DFT results

Compound & System & Method & Remark & Result \\
\hline
conversion of [Cu(H$_{2}$O)$_{6}$]²⁺ to dissolved [Cu(HPO$_{4}$)(H$_{2}$O)$_{4}$] in water with uptake of one HPO$_{4}$²⁻ and loss of 2 H$_{2}$O & ligand, in any protonation state: phosphate & PBE0-D3(BJ)/SMD//B3LYP-D4 with no outer waters & the same calculation in ωB97M-V/SMD missed its lab check; the method's mean absolute error on like measurements is 8.8 log units & log10 of the binding constant at 25 °C 17.8 \\
binding of the C$_{6}$H$_{4}$NO$_{2}$⁻ anion to [Co(H$_{2}$O)$_{6}$]²⁺ yielding [Co(C$_{6}$H$_{4}$NO$_{2}$)(H$_{2}$O)$_{4}$]⁺ + 2 H$_{2}$O in water & ligand, in any protonation state: picolinate & ωB97M-V/C-PCM//B3LYP-D4 with no outer waters & the same calculation in ωB97M-V/SMD missed its lab check & log10 of the binding constant at 25 °C 17.1 \\
solution-phase equilibrium C$_{7}$H$_{5}$N$_{2}$⁻ + [Ni(H$_{2}$O)$_{6}$]²⁺ ⇌ [Ni(C$_{7}$H$_{5}$N$_{2}$)(H$_{2}$O)$_{5}$]⁺ + H$_{2}$O (solvent: water) & ligand, in any protonation state: benzimidazole & ωB97M-V/C-PCM//B3LYP-D4 with no outer waters & the same calculation in ωB97M-V/SMD missed its lab check & log10 of the binding constant at 25 °C 11.8 \\
ligand exchange reaction [Fe(H$_{2}$O)$_{6}$]³⁺ + CH$_{2}$N$_{5}$⁻ → [Fe(CH$_{3}$N$_{5}$)(OH)(H$_{2}$O)$_{4}$]²⁺ + H$_{2}$O in water & ligand, in any protonation state: 5-aminotetrazolate & ωB97M-V/SMD//B3LYP-D4 with 12 explicit outer waters & this method missed its lab check; the method's mean absolute error on like measurements is 1.8 log units & log10 of the binding constant at 25 °C 6.4; standard Gibbs energy of reaction at 25 °C -36.3 kJ/mol \\
solution-phase equilibrium H$_{2}$PO$_{4}$⁻ + [Sn(H$_{2}$O)$_{5}$]²⁺ ⇌ [Sn(H$_{2}$PO$_{4}$)(H$_{2}$O)$_{4}$]⁺ + H$_{2}$O (solvent: water) & ligand, in any protonation state: phosphate & LC-ωPBE-D3(BJ)/SMD//B3LYP-D4 with no outer waters & the same calculation in ωB97M-V/SMD missed its lab check; the method's mean absolute error on like measurements is 8.8 log units & log10 of the binding constant at 25 °C 8.4 \\
reaction [Al(H$_{2}$O)$_{6}$]³⁺ + C$_{6}$H$_{4}$O$_{2}$²⁻ ⇌ [Al(C$_{6}$H$_{4}$O$_{2}$)(H$_{2}$O)$_{4}$]⁺ + 2 H$_{2}$O in aqueous solution & ligand, in any protonation state: catecholate & PBE0-D3(BJ)/SMD//B3LYP-D4 with 12 explicit outer waters & the same calculation in ωB97M-V/SMD missed its lab check; the method's mean absolute error on like measurements is 2.2 log units & log10 of the binding constant at 25 °C 19.6 \\
solution-phase equilibrium NO$_{3}$⁻ + [In(NO$_{3}$)(H$_{2}$O)$_{5}$]²⁺ ⇌ [In(NO$_{3}$)$_{2}$(H$_{2}$O)$_{4}$]⁺ + H$_{2}$O (solvent: water) & ligand, in any protonation state: nitrate & ωB97M-V/SMD//B3LYP-D4 with no outer waters & this method missed its lab check; the method's mean absolute error on like measurements is 8.1 log units & log10 of the binding constant at 25 °C 1.6; standard Gibbs energy of reaction at 25 °C -9.2 kJ/mol \\
the aqueous equilibrium [Cu(NH2OH)(H2O)5]²⁺ + NH2OH ⇌ [Cu(NH2OH)2(H2O)4]²⁺ + H2O & ligand, in any protonation state: hydroxylamine & r²SCAN-D4/SMD//B3LYP-D4 with 12 explicit outer waters & the same calculation in ωB97M-V/SMD missed its lab check; the method's mean absolute error on like measurements is 1.9 log units & log10 of the binding constant at 25 °C 4.0 \\